[HSE06] HfScIr2 (P42/mmc), +3.6% uniaxial strain along [100], other dimensions held: theoretical band gap Eg = 0.00 eV